Ti3In2, (10-11) film, about 8 Å thick ({411} on the underlying cubic axes) | MGGAC | net magnetization: 0.65 μB/atom
MnSi2, (001) film, about 15 Å thick, with Ge for the outermost Si | r²SCAN | net magnetization: 0.50 μB/atom
GeCr2VSe4S2 [P1, No. 1] | GGA-PBEsol | net magnetization: 0.73 μB/atom
Ni3PtCo [I4mm, No. 107] | GGA-PBEsol | net magnetization: 0.76 μB/atom
TiWHf2O8 [Imm2, No. 44] | BLYP | net magnetization: 0.17 μB/atom
Cu2PuSi2 [I4/mmm, No. 139], (1 0 0) face, t_film = 3.9 Å | r²SCAN (remark: not the ground state) | net magnetization: 1.06 μB/atom
BiNiO4 [I4_1md, No. 109], (1 0 0) face, t_film = 10.0 Å | HSE | net magnetization: 0.17 μB/atom
cesium silver iron chloride [Fm-3m, No. 225] | HSE (remark: not the ground state) | net magnetization: 0.50 μB/atom